Computed values

Compound	Symmetry	Method	450 nm reflectance [%]	550 nm reflectance [%]	633 nm reflectance [%]	650 nm reflectance [%]
UIrGa5	#123	DFT (r2SCAN)	46	50	55	55
MgNb2Ru5B2	#127	DFT (r2SCAN)	55	57	56	56
SrMgPt2Al	I-4m2	DFT (r2SCAN)	45	59	60	60
Y4MgZn5	#123	DFT (r2SCAN)	52	55	57	58